Computed values

formula, symmetry, system, method, electron affinity [eV]
Cs2CuAuCl6 (100), I4/mmm, 14.2 Å film, DFT-PBEsol, 5.18
SrYSe2F, P4/nmm, "(101) surface, 7.8 Å film", DFT-PBEsol, 2.80